formula; space group; system; method; result
tetragonal ordered CdTe₀.₅Se₀.₅; P4̄m2, No. 115; neutral Te monovacancy (VTe), in the tellurium-rich limit; r2SCAN+rVV10; "unrelaxed formation energy 3.32 eV; change of net moment 0.0 μB"
tetragonal Ti₃Cu₄; I4/mmm, No. 139; neutral Ti monovacancy (VTi), Wyckoff position 2a at (0, 0, 0), Ti-rich limit; DFT (r2SCAN); "unrelaxed formation energy 2.65 eV; change of net moment 1.6 μB"
CaAl2S4; Fddd; neutral Al vacancy, site 32h at 0.08 0.3 0.25, Al-rich; DFT (r2SCAN); "unrelaxed formation energy 7.00 eV; change of net moment 1 μB"
zinc-blende cadmium telluride; F4̄3m, No. 216; neutral Te monovacancy (VTe), in the tellurium-rich limit; r2SCAN+rVV10; "unrelaxed formation energy 3.85 eV; change of net moment 0.0 μB"
monoclinic Sc₈PtAu₂; C2/m, No. 12; neutral Au monovacancy (VAu), in the gold-rich limit; DFT (r2SCAN); "unrelaxed formation energy 3.90 eV; change of net moment 0.4 μB"
Ta4AlC3; P63/mmc; neutral Al vacancy, Al-rich; DFT (r2SCAN); "unrelaxed formation energy 2.01 eV; change of net moment 0.0 μB"
orthorhombic neodymium gallate; -; neutral Ga monovacancy (VGa), in the gallium-rich limit; DFT (r2SCAN); "unrelaxed formation energy 10.63 eV; change of net moment without 4f moments 1 μB"
hexagonal Zr₅Ir₃; P6₃/mcm, No. 193; neutral Ir monovacancy (VIr), in the iridium-rich limit; DFT (r2SCAN); "unrelaxed formation energy 3.96 eV; change of net moment 0.0 μB"